Simulation summary

isolated system of one neutral argon atom and one neutral krypton atom, lowest-energy electronic solution found, vs. two non-interacting atoms by scalar-relativistic ωB97M-V (remark: the same calculation in r2SCAN missed its lab check on noble gases' repulsion below 80 eV) -> potential energy of interaction with the atoms 3 Å apart 0.168 eV, potential energy of interaction with the atoms 3.25 Å apart 0.048 eV, potential energy of interaction with the atoms 3.5 Å apart 0.004 eV
Ni_Si substitutional defect at the (111) twin boundary in MnP-type NiSi, 1 antisite/1.14 nm² by PBEsol (remark: not checked against measurements; the antisite atom relaxes over 1 Å off that site) -> segregation energy at the most stable site, relative to a substitutional site in bulk NiSi (negative = favorable segregation) -1.10 eV
CoCp(CO)2 adsorbed on bare Rh(111), coverage 1.01 per nm², reacted: split into CoC6H5O (on Rh) and CO (on Rh), 1 Co-C bond opened by rev-vdW-DF2 (remark: the same calculation in r2SCAN+rVV10 missed its lab check; other products may be lower) -> reactive adsorption energy E_ads vs. gas-phase adsorbate (more negative = stronger binding) -3.56 eV
amorphous SiO₂ with 4.1 OH/nm², butanal adsorbed, in-plane cell area 1.45 nm² by HSE06-D3(BJ)//r2SCAN+rVV10 (remark: not checked against measurements; one patch of a glass that a learned potential made; the slab has a lower form) -> ΔE_ads for the molecularly adsorbed state (negative = stable) -1.23 eV
borosilicate glass with four B for every 15 Si, containing one interstitial Al atom, charge state 0, averaged over the lowest-energy site in each cell by PBEsol on r2SCAN geometries (remark: not checked against measurements; the glass is a bond-switching model) -> dissolution energy relative to bulk Al 2.27 eV, solution energy (atomic Al reference) -1.54 eV
gas-phase reaction Se(OSiMe3)2 → Se(OSiMe3) + OSiMe3 by PBE0-D3(BJ) -> Se-L bond length in the reactant (L = leaving ligand, bound through O) 1.777 Å, total Wiberg-Mayer bond index to the leaving ligand 0.88, relaxed force constant of the cleaved bond, before cleavage 356 N/m, net charge on the dissociating ligand in the undissociated reactant from Bader analysis -0.49 e, D_e (frozen fragment geometries) 296 kJ/mol
perovskite CaHfO3, (110) film at -2% biaxial strain, space group Pnma, pseudocubic axes a ≤ b by PBEsol (remark: the same calculation in PBEsol on the r2SCAN+rVV10 structure missed its lab check) -> electronic dielectric constant along a 4.49, b-axis optical permittivity 4.49, high-frequency relative permittivity parallel to the c axis 4.37
gas-phase dissociation InMe2(NHtBu) → InMe2 + NHtBu by r2SCAN-D4//ωB97X-D3(BJ) (remark: not checked against measurements) -> bond dissociation energy (BDE) at 0 K 2.76 eV
polar o-HfO₂ with 6.25% of the cations replaced by Ce, (001) thin film under -2% epitaxial strain, equal biaxial, one Hf₃₀Ce₂O₆₄ SQS supercell, single-domain, Cartesian 1 along the longest lattice vector of the polar cell, 3 along +P with fluorite as the zero of polarization by PBEsol (remark: not checked against measurements) -> piezoelectric tensor element e33 -0.84 C/m2, piezoelectric tensor element e31 -0.84 C/m2, piezoelectric tensor element e32 -1.41 C/m2, piezoelectric tensor element e15 0.02 C/m2, piezoelectric tensor element e24 0.83 C/m2
amorphous InGaZnO₄ generated with a cooling rate of 3 K/ps, Ga atom (bonded to 5 O at 1.86 to 2.07 Å), quenched structure 4, no defects by r2SCAN with semicore states (remark: such values missed their lab check; a learned potential made the glass) -> C_Q (e²qQ/h) of ⁷¹Ga -20.5 MHz
isolated slab with 6 metal-atom layers built from bulk P42/nmc Hf₀.₅Zr₀.₅O₂ in the (110) orientation, indices in the a, b, c = 3.6, 3.6, 5.2 Å setting, Hf/Zr alternating plane by plane, after adsorption of 2 H₂O per side per 26 Å² cell by LDA on r2SCAN+rVV10 geometries (remark: not checked against measurements) -> parent-crystal ΔE vs. bulk monoclinic (P21/c) 84.7 meV per cation
a-Si₃N₄ with 4.3 NH₂/nm² and 4.3 NH/nm², isopropanol adsorbed, in-plane cell area 1.16 nm² by r2SCAN+rVV10 (remark: not checked against measurements; one patch of a glass that a learned potential made; the slab has a lower form) -> ΔE_ads for the molecularly adsorbed state (negative = stable) -0.91 eV
gaseous AsO, name: arsenic monoxide by ωB97M-V without VV10//ωB97X-D3(BJ) -> dipole moment 2.81 D
amorphous 10:1:1 indium-gallium-zinc oxide, In atom (bonded to 5 O; 3.88 Å from the defect) at interstitial H (charge -1; as H on metal; nearest metals In at 1.7 Å, In at 2.2 Å, Zn at 2.3 Å, Zn at 3.4 Å and In at 3.5 Å) by r2SCAN (remark: such values missed their lab check, which had only other elements; a learned potential made the glass; usually not the lowest form at this charge; includes a lasting rearrangement of the glass; the sign means little, as η is near 1) -> ¹¹⁵In quadrupolar coupling constant C_Q -77 MHz, EFG tensor asymmetry 0.90
Si-I, complex of substitutional Sn and interstitial C, charge 0, Cs symmetry, local vibrational mode: the 2nd highest of 3 by r2SCAN -> fraction of the mode's kinetic energy localized on the defect's C atom 0.73, mode KE fraction on one Si (1.74 Å from defect C) 0.18, mode KE fraction on one Si (1.78 Å from defect C) 0.07, tilt of the defect C atom's oscillation direction away from ⟨111⟩ 27 deg
alpha-Al₂O₃, complex of Mg substituting for Al and interstitial H, charge 0, C1 symmetry, local vibrational mode: the 3rd highest of 3, a bend or wag of H across its bond to O by r2SCAN -> harmonic wavenumber 1040 cm-1, harmonic vibrational frequency with ¹⁸O substituted for ¹⁶O at an O site 1.00 Å from the defect H atom 1035 cm-1
water interstitial (H2O or 2 OH) in amorphous In-Ga-Zn oxide of atomic ratio In:Ga:Zn = 2:3:1, mean over sites beside voids, Fermi level at the conduction band minimum, against water vapour by r2SCAN (remark: a learned potential made the glass; not checked against measurements, and a related check on crystals missed; without dispersion) -> formation energy (charge 0, as two hydroxyls) -1.11 eV, formation energy (charge 0, as a whole molecule) -0.54 eV
bare Ru(0001) surface, surface Ru atom (bonded to H and 9 Ru, and to C of the adsorbate; level with the adsorbate-free surface's top heavy atom; one of 2 alike) beside reacted SiMe3F (split into C2H6FSi (on Ru) and CH3 (on Ru)), adsorbed at an areal density of 0.99/nm² by PBEsol ΔSCF on r2SCAN+rVV10 geometries (remark: its lab check passed, but had no case like this; other products may be lower) -> binding energy E_b of the ruthenium 3d5/2 level with respect to the Fermi energy after calibration to one experimental line 279.80 eV, Ru 3d5/2 binding energy shift relative to the substrate peak -0.19 eV
4H-SiC, Pb substituting for Si, 4H, Si(h) site, neutral defects at 1×10²⁰ cm⁻³, 300 K, RTA by PBEsol (partly with r2SCAN force constants) + T-matrix and Boltzmann transport (remark: the same calculation in r2SCAN missed its lab check; from a small supercell, whose images affect the defect strongly) -> upper cutoff frequency for 50% of the cumulative phonon thermal conductivity 6.5 THz, cutoff phonon mean free path for 50% accumulation of κ_lat 77 nm
Mg/Sn co-substituted AlN in the layered hexagonal phase, kept flat, with cation-site fractions of 12.5% and 12.5%, respectively, relaxed lattice parameters and positions (zero stress), one Al₃₆Mg₆Sn₆N₄₈ SQS, no configurational averaging by r2SCAN (remark: not checked against measurements) -> lattice parameter a 3.370 Å, cell parameter c 4.298 Å
third transition state in the aqueous cleavage of the B-O bond of B(OH)2-OSi(OH)3 (a cluster model of borosilicate glass) by acetic acid, 3 further explicit waters, etchant at 1 mol/L, associative path; at this point: B-O breaks by ωB97M-V/SMD//B3LYP-D4 -> bond order (Wiberg) of the B–O linkage to the departing fragment 0.30, IAO partial charge of the central B 0.93 e, q_IAO(leaving O) -0.84 e
otherwise chlorine-covered germanium (001)-(2×1) surface, reaction H* + H* → H2(g) (recombinative desorption) at the two atoms of one dimer (Ge-H and Sn-H), in-plane supercell area 2.56 nm² by transition-state theory on HSE06-D3(BJ)//r2SCAN+rVV10 (remark: r2SCAN+rVV10 missed its lab check on barriers; the surface rearranged as it relaxed) -> log10(k/s⁻¹) at 300 °C -1.5, log10(k/s⁻¹) at 400 °C 0.7, log10(k/s⁻¹) at 500 °C 2.4
gaseous RuOCl⁻, quintet, anion of: chlorooxoruthenium by r2SCAN-D4//ωB97X-D3(BJ) (remark: the singlet is spin-contaminated, so the true gap may differ much) -> spin-splitting energy E_singlet − E_quintet (no ZPE) 0.43 eV
O-covered Re(0001) (8.6 O atoms per nm² on the terrace), etch step *ReO + *O → ReO2(g) (the Re is an adatom, and takes O from the terrace), 1.05 nm² slab cell by r2SCAN+rVV10 (remark: not checked against measurements) -> E(adsorbed product, lowest form found) − E(reactant state) -0.02 eV